First-principles data

With HSE06 hybrid DFT, we obtain for KRhSe2 in R-3m, rhombohedral (remark: doubtful: it includes the strain energy of another functional's geometry) a formation energy from the elements of -0.93 eV/atom. With HISS, we obtain for an As atom occupying a Si lattice site in Nb5Si3 (pentaniobium trisilicide) in P63/mcm, hexagonal (substituted fraction x = 1/12) a mean density of states in a window of roughly ±0.4 eV centred on EF of 0.376 states/eV per atom. With r2SCAN meta-GGA, we obtain for Nb4WGe3 in I4/mcm, tetragonal a formation energy from the elements of -0.45 eV/atom. Calculations on an atomically thin sheet of Sr2SeBr2 with DFT-LDA yield an ionization energy of 6.85 eV. Calculations on a Se atom occupying a P lattice site (3-fold site) in RhNiP in P31m, trigonal (substituted fraction x = 1/9) with r2SCAN meta-GGA yield a unit-cell edge length a of 5.981 Å, a cell parameter along the c axis of 3.501 Å, an avg. dopant–NN distance (3 neighbors) of 2.279 Å and a ΔV_atom/V_atom of 1.893 %. With PET-OMat-S (machine-learned potential), we obtain for Sc4BiSe3 in I4/mmm, tetragonal a compression modulus of 72 GPa. With r2SCAN meta-GGA, we obtain for BaAgP(11-20) in P63/mmc, hexagonal (11.1 Å thick) an ionization energy of 3.43 eV. Calculations on a thin film exposing the (010) face of TlF (thallium fluoride) (thickness of about 9 Å, with substitution of the outermost Tl by K) with GGA-PBEsol yield an ionization energy of 4.79 eV. With HSE06 hybrid DFT, we obtain for InAl2As3(010) in Cc, monoclinic (12.3 Å thick) a surface energy σ of 0.68 J/m². With GGA-PBEsol, we obtain for Zr3Cr8Al in P3m1 a mean density of states in a window of roughly ±0.4 eV centred on EF of 0.992 states/eV per atom. Calculations on a neutral S-on-Se antisite defect (next to 2 Hf and 1 Zr) in a sheet of Hf2ZrS2Se4 (supercell size: 27 atoms) with TASK yield an ionization energy of 6.30 eV. With r2SCAN meta-GGA, we obtain for a thin film exposing the (100) face of Rh4Ni5 (roughly 8 Å in thickness, a {110} face of the cubic parent, outermost nickel substituted with cobalt) a magnetic moment of 1.13 μ_B/atom. Calculations on a Pb atom occupying a Na lattice site in NaAg3ZrSe4 in P-43m, cubic (substituted fraction x = 1/4) with PET-OMat-S (machine-learned potential) yield a substitution energy E_sub of 2.02 eV. With HSE03, we obtain for HfZr4N(110) in P-1, triclinic (3.7 Å thick) a WF of 3.41 eV. Calculations on a S atom occupying an I lattice site in BaTeI in C2/m, monoclinic (substituted fraction x = 1/10) with HSE06 hybrid DFT (remark: doubtful: the cells may be in different spin or electronic states, so their differences needn't come from the stated change) yield a calculated maximum gap around the Fermi energy of 1.495 eV. With r2SCAN+rVV10, we obtain for a vanadium atom occupying a Mn lattice site in MnPd5S in P4/mmm, tetragonal (substituted fraction x = 1/4) a mean density of states in a window of roughly ±0.4 eV centred on EF of 0.441 states/eV per atom, a spin polarisation near the Fermi level of 18.84 %, a net μ_spin per cell of 16.73 μ_B and a max. atomic spin moment ms of 4.400 μ_B.